Simulation summary

According to PBEsol, Ge: the Ge(001) surface with 3 O and 1 P added, structure 3c8a07 has an E − E_start of -4.81 eV.
At the HSE06, with the vacuum from r2SCAN+rVV10 level, the (0001) surface of Cs2Ba2Mg3(CO3)6 in R-3 shows a HSE06 depth of the valence band maximum below the vacuum level of 3.40 eV and a depth of the HSE06 conduction band edge below the vacuum level at the most stable surface of -2.12 eV.